amorphous Sc0.5Si0.5O1.5N0.17 on 4H-SiC by r2SCAN with hybrid band edges (remark: a learned potential made the glass; this method failed a lab check: barrier for electrons) → conduction band lineup (Sc0.5Si0.5O1.5N0.17 measured from 4H-SiC) 1.495 eV
Tl(0001) on Ta2O5(111) (B-type pentoxide structure) by r2SCAN+rVV10 with HSE06 band edges → barrier height ΦBn 0.79 eV
zinc oxide (000-1) covered by purple plague by DFT-r2SCAN → interface energy per unit area -1.69 J m-2
In0.375Al0.4375Ga0.1875P–gallium arsenide heterointerface, coherently strained to (110)-oriented GaAs by HSE06 with spin–orbit coupling → conduction band lineup (GaAs measured from In0.375Al0.4375Ga0.1875P) -0.175 eV, valence band lineup (In0.375Al0.4375Ga0.1875P measured from GaAs) -0.686 eV, calculated bandgap of In0.375Al0.4375Ga0.1875P 2.165 eV, calculated bandgap of GaAs 1.304 eV
tetragonal BaNb7O9(001) on a β-PbF2(111) substrate by r2SCAN+rVV10 → minimum interfacial distance 2.09 Å, interfacial dipole 0.24 eV
Sr0.5Pb0.5Zr0.75Ti0.25O3–silver tantalate heterointerface, coherently strained to (001)-oriented NdScO3 by a dielectric-dependent hybrid with spin–orbit coupling (remark: this method failed a lab check: barrier for electrons) → conduction band lineup (AgTaO3 measured from Sr0.5Pb0.5Zr0.75Ti0.25O3) -0.586 eV
monolayer HfSe2 on RuO2(110) by r2SCAN+rVV10 → Wad (unrelaxed) 0.341 J m-2, interfacial spacing 2.365 Å, contact work function 5.462 eV, vacuum-level shift ΔE_vac upon sheet adsorption 0.037 eV
rutile iridium oxide (110)/trigonal zirconium disulfide (0001) by r2SCAN+rVV10 with HSE06 band edges (remark: this method failed a lab check: a barrier's change between two metals on one substrate) → barrier height ΦBn 0.20 eV, barrier height ΦBp 1.47 eV
copper(111) on a tin dioxide (101) substrate by r2SCAN+rVV10 (remark: this method failed a lab check: a work of adhesion's change between two substrates) → W_sep 1.78 J m-2, metal–substrate work of adhesion Wa (not exceeding 2σ_metal) 1.78 J m-2, Young's contact angle 92 °
a-ZrO2–W3Tl interface by r2SCAN with HSE06 band edges (remark: a learned potential made the glass; doubtful) → barrier height ΦBp 3.743 eV
tetragonal zinc tin arsenide (100) covered by tetragonal zinc tin phosphide (100), fit 2 by DFT-HSE06 (remark: not checked against measurements) → valence band lineup (ZnSnP2 measured from ZnSnAs2) -0.39 eV, conduction band lineup (ZnSnP2 measured from ZnSnAs2) 0.67 eV
cubic indium arsenide (110) on a monoclinic arsenic triselenide (010) substrate by r2SCAN+rVV10 → W_sep 0.37 J m-2, minimum interfacial distance 2.94 Å, interfacial dipole 0.34 eV